Simulation summary

TiCo (space group Pm-3m); r2SCAN; density of states within about 0.2 eV of the Fermi energy 0.618 states/eV per atom; average Fermi velocity 4.101 10⁵ m/s; near-E_F spin polarization 66.02 %; largest local magnetic moment (spin contribution) 1.379 μB